compound, system, functional, remark, ionization potential (IP) [eV]
Cd2AsPSe6, "neutral Se-on-Cd antisite (site 2 of 2) in a sheet, 30-atom cell", WC, doubtful, 5.55